| Formula | Space group | Theory | Result |
|---|---|---|---|
| HfTiP | Pnma | DFT-r2SCAN | ω_p 2.87 eV; rms Fermi velocity ⟨v_F²⟩^(1/2) 2.60 ×10⁵ m/s; ρλ 17.1 ×10⁻¹⁶ Ω m²; ħω_p,min 2.31 eV; Drude plasma energy (maximum over directions) 3.12 eV; ρλ along the most favorable axis 14.2 ×10⁻¹⁶ Ω m² |
| CePuI4 | No. 74 | r²SCAN+U | ω_p 0.95 eV; rms Fermi velocity ⟨v_F²⟩^(1/2) 1.62 ×10⁵ m/s; ρλ 115 ×10⁻¹⁶ Ω m²; ħω_p,min 0.88 eV; Drude plasma energy (maximum over directions) 1.04 eV; ρλ along the most favorable axis 92.4 ×10⁻¹⁶ Ω m² |
| HfAsTe | No. 71 | DFT-r2SCAN | ω_p 1.71 eV; rms Fermi velocity ⟨v_F²⟩^(1/2) 4.79 ×10⁵ m/s; ρλ 85.9 ×10⁻¹⁶ Ω m²; ħω_p,min 1.37 eV; Drude plasma energy (maximum over directions) 2.15 eV; ρλ along the most favorable axis 60.9 ×10⁻¹⁶ Ω m² |
| YCu4Ge2 | No. 136 | DFT-r2SCAN | ω_p 4.00 eV; rms Fermi velocity ⟨v_F²⟩^(1/2) 5.13 ×10⁵ m/s; ρλ 16.9 ×10⁻¹⁶ Ω m²; ħω_p,min 3.28 eV; Drude plasma energy (maximum over directions) 5.14 eV; ρλ along the most favorable axis 10.9 ×10⁻¹⁶ Ω m² |
| Na3PdAs3 | No. 12 | DFT-r2SCAN | ω_p 2.88 eV; rms Fermi velocity ⟨v_F²⟩^(1/2) 4.70 ×10⁵ m/s; ρλ 28.8 ×10⁻¹⁶ Ω m²; ħω_p,min 2.17 eV; Drude plasma energy (maximum over directions) 3.70 eV; ρλ along the most favorable axis 18.5 ×10⁻¹⁶ Ω m² |
| Y2InPb3 | Cmmm | DFT-r2SCAN | ω_p 4.65 eV; rms Fermi velocity ⟨v_F²⟩^(1/2) 7.06 ×10⁵ m/s; ρλ 17.4 ×10⁻¹⁶ Ω m²; ħω_p,min 4.43 eV; Drude plasma energy (maximum over directions) 4.84 eV; ρλ along the most favorable axis 16.5 ×10⁻¹⁶ Ω m² |
| CoV2S6 | No. 12 | r²SCAN+rVV10 | ω_p 1.92 eV; rms Fermi velocity ⟨v_F²⟩^(1/2) 4.35 ×10⁵ m/s; ρλ 61.9 ×10⁻¹⁶ Ω m²; ħω_p,min 0.19 eV; Drude plasma energy (maximum over directions) 3.28 eV; ρλ along the most favorable axis 21.6 ×10⁻¹⁶ Ω m² |
| CsCu4Se3 | No. 123 | DFT-r2SCAN | ω_p 2.10 eV; rms Fermi velocity ⟨v_F²⟩^(1/2) 2.80 ×10⁵ m/s; ρλ 33.4 ×10⁻¹⁶ Ω m²; ħω_p,min 0.89 eV; Drude plasma energy (maximum over directions) 2.49 eV; ρλ along the most favorable axis 24.3 ×10⁻¹⁶ Ω m² |
| Tb11Ni4In9 | No. 65 | DFT-r2SCAN | ω_p 2.52 eV; rms Fermi velocity ⟨v_F²⟩^(1/2) 3.42 ×10⁵ m/s; ρλ 29.1 ×10⁻¹⁶ Ω m²; ħω_p,min 1.70 eV; Drude plasma energy (maximum over directions) 3.54 eV; ρλ along the most favorable axis 15.4 ×10⁻¹⁶ Ω m² |
| RuP | Pnma | DFT-r2SCAN | ω_p 1.97 eV; rms Fermi velocity ⟨v_F²⟩^(1/2) 3.20 ×10⁵ m/s; ρλ 47.8 ×10⁻¹⁶ Ω m²; ħω_p,min 1.55 eV; Drude plasma energy (maximum over directions) 2.35 eV; ρλ along the most favorable axis 38.6 ×10⁻¹⁶ Ω m² |
| RhIrIn4 | P4/mmm | DFT-r2SCAN | ω_p 5.98 eV; rms Fermi velocity ⟨v_F²⟩^(1/2) 8.11 ×10⁵ m/s; ρλ 12.0 ×10⁻¹⁶ Ω m²; ħω_p,min 4.44 eV; Drude plasma energy (maximum over directions) 6.61 eV; ρλ along the most favorable axis 9.58 ×10⁻¹⁶ Ω m² |
| CaY2In2 | No. 127 | DFT-r2SCAN | ω_p 2.65 eV; rms Fermi velocity ⟨v_F²⟩^(1/2) 3.76 ×10⁵ m/s; ρλ 28.8 ×10⁻¹⁶ Ω m²; ħω_p,min 1.74 eV; Drude plasma energy (maximum over directions) 3.86 eV; ρλ along the most favorable axis 14.7 ×10⁻¹⁶ Ω m² |
| Ba5SrZn6 | Cmmm | DFT-r2SCAN | ω_p 3.89 eV; rms Fermi velocity ⟨v_F²⟩^(1/2) 5.24 ×10⁵ m/s; ρλ 17.8 ×10⁻¹⁶ Ω m²; ħω_p,min 3.69 eV; Drude plasma energy (maximum over directions) 4.02 eV; ρλ along the most favorable axis 16.3 ×10⁻¹⁶ Ω m² |
| Hf3Pt2Si3 | No. 63 | DFT-r2SCAN | ω_p 3.36 eV; rms Fermi velocity ⟨v_F²⟩^(1/2) 4.49 ×10⁵ m/s; ρλ 20.8 ×10⁻¹⁶ Ω m²; ħω_p,min 2.86 eV; Drude plasma energy (maximum over directions) 3.88 eV; ρλ along the most favorable axis 16.4 ×10⁻¹⁶ Ω m² |
| ScPdAg2 | No. 216 | DFT-r2SCAN | ω_p 6.29 eV; rms Fermi velocity ⟨v_F²⟩^(1/2) 7.39 ×10⁵ m/s; ρλ 9.30 ×10⁻¹⁶ Ω m² |
| NiIrPt6 | No. 139 | DFT-r2SCAN | ω_p 5.37 eV; rms Fermi velocity ⟨v_F²⟩^(1/2) 3.79 ×10⁵ m/s; ρλ 7.39 ×10⁻¹⁶ Ω m²; ħω_p,min 4.58 eV; Drude plasma energy (maximum over directions) 5.72 eV; ρλ along the most favorable axis 6.59 ×10⁻¹⁶ Ω m² |
| Co7Rh | No. 187 | DFT-r2SCAN | ω_p 5.54 eV; rms Fermi velocity ⟨v_F²⟩^(1/2) 4.18 ×10⁵ m/s; ρλ 8.62 ×10⁻¹⁶ Ω m²; ħω_p,min 5.44 eV; Drude plasma energy (maximum over directions) 5.72 eV; ρλ along the most favorable axis 6.85 ×10⁻¹⁶ Ω m² |
| Cu6As | No. 166 | DFT-r2SCAN | ω_p 6.38 eV; rms Fermi velocity ⟨v_F²⟩^(1/2) 8.86 ×10⁵ m/s; ρλ 11.1 ×10⁻¹⁶ Ω m²; ħω_p,min 6.35 eV; Drude plasma energy (maximum over directions) 6.40 eV; ρλ along the most favorable axis 10.9 ×10⁻¹⁶ Ω m² |
| GdNpRu2 | P4/mmm | DFT-r2SCAN | ω_p 4.75 eV; rms Fermi velocity ⟨v_F²⟩^(1/2) 4.55 ×10⁵ m/s; ρλ 11.3 ×10⁻¹⁶ Ω m²; ħω_p,min 4.34 eV; Drude plasma energy (maximum over directions) 4.94 eV; ρλ along the most favorable axis 10.6 ×10⁻¹⁶ Ω m² |
| Zr2Pd2Cu2InGa | P-4m2 | DFT-r2SCAN | ω_p 3.74 eV; rms Fermi velocity ⟨v_F²⟩^(1/2) 4.98 ×10⁵ m/s; ρλ 18.4 ×10⁻¹⁶ Ω m²; ħω_p,min 3.57 eV; Drude plasma energy (maximum over directions) 3.82 eV; ρλ along the most favorable axis 17.5 ×10⁻¹⁶ Ω m² |
| TaNbRhAu | P4mm | DFT-r2SCAN | ω_p 4.14 eV; rms Fermi velocity ⟨v_F²⟩^(1/2) 3.97 ×10⁵ m/s; ρλ 12.4 ×10⁻¹⁶ Ω m²; ħω_p,min 2.89 eV; Drude plasma energy (maximum over directions) 4.64 eV; ρλ along the most favorable axis 10.0 ×10⁻¹⁶ Ω m² |
| In4Sb3Se | No. 121 | r²SCAN+rVV10 | ω_p 2.88 eV; rms Fermi velocity ⟨v_F²⟩^(1/2) 6.55 ×10⁵ m/s; ρλ 39.5 ×10⁻¹⁶ Ω m²; ħω_p,min 2.34 eV; Drude plasma energy (maximum over directions) 3.12 eV; ρλ along the most favorable axis 34.7 ×10⁻¹⁶ Ω m² |
| HfNiC | No. 189 | DFT-r2SCAN | ω_p 1.67 eV; rms Fermi velocity ⟨v_F²⟩^(1/2) 3.36 ×10⁵ m/s; ρλ 66.1 ×10⁻¹⁶ Ω m²; ħω_p,min 1.30 eV; Drude plasma energy (maximum over directions) 2.23 eV; ρλ along the most favorable axis 43.1 ×10⁻¹⁶ Ω m² |
| Ba3CuAu2 | No. 62 | DFT-r2SCAN | ω_p 1.93 eV; rms Fermi velocity ⟨v_F²⟩^(1/2) 2.52 ×10⁵ m/s; ρλ 36.0 ×10⁻¹⁶ Ω m²; ħω_p,min 1.51 eV; Drude plasma energy (maximum over directions) 2.40 eV; ρλ along the most favorable axis 26.3 ×10⁻¹⁶ Ω m² |
| YAuGe | No. 186 | DFT-r2SCAN | ω_p 1.20 eV; rms Fermi velocity ⟨v_F²⟩^(1/2) 2.83 ×10⁵ m/s; ρλ 139 ×10⁻¹⁶ Ω m²; ħω_p,min 0.80 eV; Drude plasma energy (maximum over directions) 1.36 eV; ρλ along the most favorable axis 109 ×10⁻¹⁶ Ω m² |
| Hf2CuZn3 | Pmm2 | DFT-r2SCAN | ω_p 4.82 eV; rms Fermi velocity ⟨v_F²⟩^(1/2) 4.62 ×10⁵ m/s; ρλ 10.3 ×10⁻¹⁶ Ω m²; ħω_p,min 3.99 eV; Drude plasma energy (maximum over directions) 5.84 eV; ρλ along the most favorable axis 6.91 ×10⁻¹⁶ Ω m² |
| Na3Pd3In2 | No. 189 | DFT-r2SCAN | ω_p 4.55 eV; rms Fermi velocity ⟨v_F²⟩^(1/2) 6.31 ×10⁵ m/s; ρλ 16.5 ×10⁻¹⁶ Ω m²; ħω_p,min 4.12 eV; Drude plasma energy (maximum over directions) 5.30 eV; ρλ along the most favorable axis 11.3 ×10⁻¹⁶ Ω m² |
| Ni5Al | No. 189 | DFT-r2SCAN | ω_p 5.03 eV; rms Fermi velocity ⟨v_F²⟩^(1/2) 3.29 ×10⁵ m/s; ρλ 7.99 ×10⁻¹⁶ Ω m²; ħω_p,min 4.96 eV; Drude plasma energy (maximum over directions) 5.06 eV; ρλ along the most favorable axis 6.73 ×10⁻¹⁶ Ω m² |
| HfNbZn | No. 38 | DFT-r2SCAN | ω_p 3.33 eV; rms Fermi velocity ⟨v_F²⟩^(1/2) 2.90 ×10⁵ m/s; ρλ 14.0 ×10⁻¹⁶ Ω m²; ħω_p,min 2.41 eV; Drude plasma energy (maximum over directions) 4.32 eV; ρλ along the most favorable axis 9.00 ×10⁻¹⁶ Ω m² |
| EuNi9Si2 | No. 141 | DFT-r2SCAN | ω_p 2.68 eV; rms Fermi velocity ⟨v_F²⟩^(1/2) 1.69 ×10⁵ m/s; ρλ 14.8 ×10⁻¹⁶ Ω m²; ħω_p,min 2.36 eV; Drude plasma energy (maximum over directions) 3.24 eV; ρλ along the most favorable axis 12.1 ×10⁻¹⁶ Ω m² |
| LaZr5 | No. 187 | DFT-r2SCAN | ω_p 2.95 eV; rms Fermi velocity ⟨v_F²⟩^(1/2) 2.90 ×10⁵ m/s; ρλ 19.2 ×10⁻¹⁶ Ω m²; ħω_p,min 2.17 eV; Drude plasma energy (maximum over directions) 3.27 eV; ρλ along the most favorable axis 16.8 ×10⁻¹⁶ Ω m² |
| Ni3Si | I4/mmm | DFT-r2SCAN | ω_p 3.79 eV; rms Fermi velocity ⟨v_F²⟩^(1/2) 2.28 ×10⁵ m/s; ρλ 10.2 ×10⁻¹⁶ Ω m²; ħω_p,min 3.55 eV; Drude plasma energy (maximum over directions) 4.24 eV; ρλ along the most favorable axis 9.24 ×10⁻¹⁶ Ω m² |